At the PBEsol at r²SCAN's lattice level, carbon at an interstitial site in zincblende GaAs in F-43m (charge 0, Cs but nearly C2v symmetry) (remark: the ground state's spin is unsure) shows a length of the C–As bond at the defect center in a supercell of 64 lattice sites with single-k-point sampling of 1.842 Å.